Calculations on Sb2Se3 (C2/m) with DFT-HSE06 yield a calculated band-gap energy of 0.8 eV. Experiment gives Sb2Se3 (orthorhombic, Pnma) a band gap of 1.2 eV (0 K, approximate). With DFT-r2SCAN, we obtain for Hf6In2S (Fm-3m) a principal EFG component Vzz at the Hf site of -26.3 ×10²¹ V/m², a ηQ(Hf) of 0.00, a magnitude of the Hf quadrupole coupling constant of 2146 MHz, a highest-frequency Hf NQR line of 460 MHz, a principal EFG component Vzz at the In site of 0.00 ×10²¹ V/m² and a principal EFG component Vzz at the S site of 0.00 ×10²¹ V/m². With r²SCAN+rVV10, we obtain for PdCs₂SeS (Imm2) an E_above_hull of 5 meV atom⁻¹, a cohesive energy (E_coh) of 3.44 eV per atom and a density of 5.33 g/cm^3. Calculations on MgBiF₅ (C2/c) with DFT-r2SCAN yield a compression modulus of 76 GPa. With DFT-r2SCAN, we obtain for AlLiOS (Pmc2₁) a magnitude of the Al quadrupole coupling constant of 7.53 MHz, a highest-frequency Al NQR line of 2.21 MHz, a principal EFG component Vzz at the O site of 2.80 ×10²¹ V/m², a ηQ(O) of 0.47, a magnitude of the O quadrupole coupling constant of 1.73 MHz and a highest-frequency O NQR line of 0.499 MHz. Calculations on K₃PuO₄(OH)₂·2H₂O (P2₁/c) with r²SCAN+U yield a NN O–H separation of 0.97 Å, a NN Pu–O separation of 1.84 Å and a NN K–O separation of 2.69 Å. With DFT-r2SCAN, we obtain for YScMgGa (F-43m) an avg. Bader vol. (Y) of 19.0 Å^3, an avg. Bader vol. (Sc) of 15.1 Å^3, an avg. Bader vol. (Mg) of 16.9 Å^3 and an avg. Bader vol. (Ga) of 38.1 Å^3. With DFT-HSE06, we obtain for C10H20N2NiS4 (P21/c) a calculated min. direct gap of 3.50 eV and a calculated band gap in the presence of spin-orbit coupling of 3.48 eV. Calculations on perovskite PuSrO₃ with r²SCAN+U yield an avg. Bader vol. (Sr) of 17.1 Å^3, an avg. Bader vol. (Pu) of 16.1 Å^3 and an avg. Bader vol. (O) of 15.2 Å^3. Calculations on CrPdCs₂S₄ (Fddd) with r²SCAN+rVV10 yield an electron effective mass mn* (density of states) of 6.7 m_0, an effective density of states in the conduction band at 300 K of 4.4e+20 cm^-3, an energy separation to the next conduction band of 0.00 eV, a hole effective mass mp* of 1.9 m_0, a mdh* of 2.7 m_0 and a VB effective density of states at 300 K of 1.1e+20 cm^-3. Calculations on Sn₂Ru₃Ta₂ (R3m) with DFT-r2SCAN yield a formation energy from the elements of -0.4 eV per atom. Calculations on Mn₃MgC (P4mm) with DFT-r2SCAN yield a maximum ρλ over the transport axes of 134 ×10⁻¹⁶ Ω m².